Simulation summary

LDA (VWN) predicts that Mg₄La₂AlInO₂ in No. 139 has a calculated VBM–CBM gap of 0.00 eV.
r2SCAN50 predicts that LiYRhAs in No. 216 (on the lattice of LiYRhSb) has a calculated VBM–CBM gap of 1.68 eV.
HSE06 predicts that ZnAu2Al in P63/mmc (on the lattice of MgAu2Al) has a calculated VBM–CBM gap of 0.00 eV.
HSEsol predicts that AlNb₂W₃ in No. 10 has a calculated VBM–CBM gap of 0.00 eV.
PBEsol gives In₅AlP₂As₄ in No. 146 a calculated VBM–CBM gap of 0.35 eV.
HSE06 predicts that AlB2As2Sb in P3m1 has a calculated VBM–CBM gap of 1.01 eV.
r2SCAN gives HfSnO₄ in No. 11 a calculated VBM–CBM gap of 3.43 eV.
DSH+SOC gives Sr₂TaNbO₇ in No. 8 a calculated VBM–CBM gap of 7.78 eV.